formula & method & band offset CBM(second layer) − CBM(first layer) [eV] & band offset VBM(first layer) − VBM(second layer) [eV] & calculated bandgap of the first layer [eV] & calculated bandgap of the second layer [eV] \\
\hline
interface of In₀.₆₈₇₅Ga₀.₃₁₂₅As₀.₅₆₂₅P₀.₄₃₇₅ with InP on InP(001) & HSE06+SOC & 0.201 & 0.298 & 0.884 & 1.38 \\
GaAs0.75Sb0.25/In0.125Al0.125Ga0.75As0.9375Sb0.0625 on GaAs(001) & HSE06+SOC & -0.0491 & 0.266 & 0.941 & 1.16 \\
interface of InₓGa₁₋ₓAs (x = 0.875) with In₀.₅Al₀.₃₇₅Ga₀.₁₂₅As on In₀.₆₂₅Al₀.₃₇₅As(001) & HSE06+SOC & 0.503 & 0.251 & 0.362 & 1.12 \\
GaAs0.5625Sb0.4375/In0.0625Al0.9375As on AlAs0.75Sb0.25(001) & HSE06+SOC & 0.117 & 0.907 & 0.796 & 1.82 \\